First-principles data

1. Zr2Ti (space group Pnma): r2SCAN interband ε2 at 0.5 eV 71, interband ε2 at 0.75 eV 75, interband ε2 at 1 eV 64, interband ε2 at 1.25 eV 40, interband ε2 at 1.5 eV 34, interband ε2 at 2 eV 29
2. SrAgIn5 (space group P4/mmm): r2SCAN interband ε2 at 3 eV 7.3, interband ε2 at 5 eV 3.5
3. Ca2Zn4In3Ga (space group P-4m2): r2SCAN interband ε2 at 3 eV 18, interband ε2 at 5 eV 4.4
4. ZrRhPdAl (space group F-43m): r2SCAN interband ε2 at 0.5 eV 62, interband ε2 at 0.75 eV 45, interband ε2 at 1 eV 34, interband ε2 at 1.25 eV 15, interband ε2 at 1.5 eV 12, interband ε2 at 2 eV 9.7
5. Y3Ru2Pd (space group P4/mmm): r2SCAN interband ε2 at 0.5 eV 63, interband ε2 at 0.75 eV 38, interband ε2 at 1 eV 32, interband ε2 at 1.25 eV 26, interband ε2 at 1.5 eV 20, interband ε2 at 2 eV 12
6. Sc2ZrZn (space group Imm2): r2SCAN interband ε2 at 0.5 eV 64, interband ε2 at 0.75 eV 40, interband ε2 at 1 eV 33, interband ε2 at 1.25 eV 21, interband ε2 at 1.5 eV 23, interband ε2 at 2 eV 20
7. ScCrRu4Ga2 (space group P4/mmm): r2SCAN interband ε2 at 3 eV 22, interband ε2 at 5 eV 10
8. InSn2Bi (space group I4/mmm): r2SCAN+rVV10 interband ε2 at 3 eV 3.8, interband ε2 at 5 eV 3.0
9. TaW2 (space group P-3m1): r2SCAN interband ε2 at 3 eV 21, interband ε2 at 5 eV 17
10. SrMgAg2 (space group P63/mmc): r2SCAN interband ε2 at 0.5 eV 77, interband ε2 at 0.75 eV 43, interband ε2 at 1 eV 21, interband ε2 at 1.25 eV 11, interband ε2 at 1.5 eV 7.1, interband ε2 at 2 eV 4.9
11. LaNi2B (space group P6222): r2SCAN interband ε2 at 0.5 eV 47, interband ε2 at 0.75 eV 51, interband ε2 at 1 eV 38, interband ε2 at 1.25 eV 28, interband ε2 at 1.5 eV 29, interband ε2 at 2 eV 26
12. Ca2LaGa3 (space group Cmmm): r2SCAN interband ε2 at 3 eV 10, interband ε2 at 5 eV 3.7
13. Ba2CaMg9 (space group R-3m): r2SCAN interband ε2 at 3 eV 6.4, interband ε2 at 5 eV 1.5
14. W5Mn (space group Cmmm): r2SCAN interband ε2 at 0.5 eV 70, interband ε2 at 0.75 eV 58, interband ε2 at 1 eV 52, interband ε2 at 1.25 eV 50, interband ε2 at 1.5 eV 39, interband ε2 at 2 eV 26
15. NiRh2Ir2 (space group Immm): r2SCAN interband ε2 at 3 eV 17, interband ε2 at 5 eV 5.0
16. Ti6GaGe (space group P-6m2): r2SCAN interband ε2 at 3 eV 13, interband ε2 at 5 eV 8.2